Simulation summary

compound & space group & system & theory & remark & result \\
\hline
orthorhombic B3P2Sb & Imm2, #44 & - & GGA-PBEsol & - & lowest optical phonon at the zone centre (negative if imaginary) 170.9 cm⁻¹; mean lattice thermal conductivity at 300 K 140.5 W/(m K); mean lattice thermal conductivity at 300 K with a single isotope of each element 155.9 W/(m K) \\
monoclinic NiCoZr2 & P2_1/m, #11 & -1% biaxial strain in the (001) plane & EAM (force field) & doubtful: it relaxed to a cell whose proportions differ from the given one's by over 8% & lowest optical phonon at the zone centre (negative if imaginary) 52.99 cm⁻¹ \\
tetragonal AuPt5 & P4/mmm, #123 & +2.4% biaxial strain in the (001) plane & BEEF-vdW & - & lowest optical phonon at the zone centre (negative if imaginary) 46.97 cm⁻¹ \\
trigonal Au2CaBaP2 & P-3m1, #164 & - & r²SCAN & - & lowest optical phonon at the zone centre (negative if imaginary) 57.06 cm⁻¹ \\
Ta5Ni2 & I4/mmm & on the lattice of Ta5Pd2 & GGA-PBEsol & - & lowest optical phonon at the zone centre (negative if imaginary) 56.04 cm⁻¹ \\
CdSnO3 & Pnma & - & SevenNet-l3i5 (machine-learned potential) & - & lowest optical phonon at the zone centre (negative if imaginary) 40.50 cm⁻¹ \\
monoclinic BaRbBO3 & C2/m, #12 & - & SevenNet-0 (machine-learned potential) & - & lowest optical phonon at the zone centre (negative if imaginary) -77.98 cm⁻¹ \\
orthorhombic Al2Ru3Si & Cmmm, #65 & - & SevenNet-l3i5 (machine-learned potential) & - & lowest optical phonon at the zone centre (negative if imaginary) 88.46 cm⁻¹ \\
tetragonal Cu3Rh2 & I4/mmm, #139 & at 16 GPa & PET-OMat-S (machine-learned potential) & - & lowest optical phonon at the zone centre (negative if imaginary) 111.2 cm⁻¹ \\
BaAuPb3 & I4mm & on the lattice of BaAuIn3 & r²SCAN & - & lowest optical phonon at the zone centre (negative if imaginary) 30.90 cm⁻¹ \\
MoTa2W3 & P4/mmm & - & EAM (force field) & - & lowest optical phonon at the zone centre (negative if imaginary) 82.57 cm⁻¹ \\
tetragonal InSr2Ba & I4/mmm, #139 & - & PET-OMat-S (machine-learned potential) & - & lowest optical phonon at the zone centre (negative if imaginary) 33.22 cm⁻¹ \\
B2 NiMn & Pm-3m & +4.5% uniaxial strain along [111] & GGA-PBEsol & - & lowest optical phonon at the zone centre (negative if imaginary) 219.6 cm⁻¹ \\
NaYOsH6 & F-43m & at 8 GPa & GGA-PBEsol & - & lowest optical phonon at the zone centre (negative if imaginary) 187.1 cm⁻¹ \\
orthorhombic Al3B2As5 & Imm2, #44 & on the lattice of Ga3B2As5 & PET-OMat-S+D3(BJ) (machine-learned potential) & - & lowest optical phonon at the zone centre (negative if imaginary) 75.22 cm⁻¹ \\
beta-PtO2 & Pnnm & -1.5% uniaxial strain along [001] & HSE & - & lowest optical phonon at the zone centre (negative if imaginary) 186.2 cm⁻¹ \\
rhombohedral Zn2HgMgS4 & R3m, #160 & -1.2% biaxial strain in the (0001) plane & PET-MAD-S 1.6+D3(BJ) (machine-learned potential) & - & lowest optical phonon at the zone centre (negative if imaginary) 26.47 cm⁻¹ \\
L12 Rh3Ta & Pm-3m, #221 & - & HSE & - & lowest optical phonon at the zone centre (negative if imaginary) 127.2 cm⁻¹ \\
tetragonal AlBAs2 & P-4m2, #115 & -3% biaxial strain in the (100) plane & GGA-PBEsol & - & lowest optical phonon at the zone centre (negative if imaginary) 59.58 cm⁻¹ \\
tetragonal PbTa2 & I4/mmm, #139 & -1.2% biaxial strain in the (110) plane & HSE & - & lowest optical phonon at the zone centre (negative if imaginary) 122.0 cm⁻¹ \\
Pt4Pd3Si & I4/mmm & +2.25% shear strain between [110] and [001] & GGA-PBEsol & - & lowest optical phonon at the zone centre (negative if imaginary) 73.61 cm⁻¹ \\
tetragonal PdSrGe3 & I4mm, #107 & at 5 GPa & SevenNet-0 (machine-learned potential) & - & lowest optical phonon at the zone centre (negative if imaginary) 61.88 cm⁻¹ \\
hexagonal GaKO2 & P6_3/mmc, #194 & on the lattice of KScO2 & r²SCAN+D3(BJ)-ATM & - & lowest optical phonon at the zone centre (negative if imaginary) 54.78 cm⁻¹; mean electronic relative permittivity 3.637; long-wavelength refractive index (mean over directions) 1.907; birefringence (extraordinary less ordinary index) -0.176 \\
CaO2 & Cmcm & - & MACE-MPA-0+D3(BJ) (machine-learned potential) & - & lowest optical phonon at the zone centre (negative if imaginary) 96.04 cm⁻¹ \\